formula & space group & method & result \\
\hline
CsRb$_2$AuO & P4/mmm & r2SCAN+rVV10 & cell volume per atom 34.0 A^3/atom \\
C6H24B2CrN2 & C2/c & r2SCAN+rVV10 & elastic stiffness C46 1.8 GPa \\